PBEsol run on VNbO4(110) (C2/c), thickness t = 8.8 Å finished: surface energy per unit area = 1.24 J m⁻²
HSE06 run on TiNi3Zn2(10-10) (P-3m1), thickness t = 10.6 Å (remark: doubtful: it includes the strain energy of another functional's geometry) finished: surface energy per unit area = 1.97 J m⁻²
BEEF-vdW run on Ca2MgAg3(10-10) (P-3m1), thickness t = 8.7 Å (remark: doubtful: it includes the strain energy of another functional's geometry) finished: surface energy per unit area = 0.70 J m⁻²
PET-OMat-S (machine-learned potential) run on RhNiSi4(11-20) (R-3m), thickness t = 5.8 Å finished: surface energy per unit area = 1.25 J m⁻²
HSE06 run on Zr2Nb2CN3 (R3m), (11-20) surface, 7.9 Å film (remark: doubtful: it includes the strain energy of another functional's geometry) finished: surface energy per unit area = 2.73 J m⁻²
PBEsol run on Rh5Zn(101) (P4/mmm), thickness t = 10.5 Å finished: surface energy per unit area = 2.53 J m⁻²
r2SCAN run on InGa3AlP5(100) (Imm2), thickness t = 7.8 Å finished: surface energy per unit area = 0.87 J m⁻²
HSE06 run on Li4SrAs2(11-20) (R-3m), thickness t = 8.7 Å finished: surface energy per unit area = 0.78 J m⁻²
LDA run on AgCu3Ni2Sn2(11-20) (R-3m), thickness t = 10.7 Å (remark: doubtful: it includes the strain energy of another functional's geometry) finished: surface energy per unit area = 1.32 J m⁻²
HSE06 run on KMnCl3(100) (P4/mbm), thickness t = 10.3 Å (remark: not the ground state) finished: surface energy per unit area = 0.17 J m⁻²
HISS run on Ti4Mo(100) (I4/m), thickness t = 3.6 Å (remark: doubtful: it includes the strain energy of another functional's geometry) finished: surface energy per unit area = 2.51 J m⁻²
vdW-DF2 run on Cu2InAlSe4 (I-42m), (100) surface, 8.5 Å film (remark: doubtful: it includes the strain energy of another functional's geometry) finished: surface energy per unit area = 0.49 J m⁻²